First-principles data

Crystal; Symmetry; Theory; Incompressibility [GPa]
tetragonal LiCuIn₂Te₄; I4̄2m; DFT-PBEsol; 37
Zr2TaC2N; I4/mmm; DFT-PBEsol; 273